Simulation summary

CrB-type AlHf, P = 10 GPa / PBE / theoretical band gap E_g 0.00 eV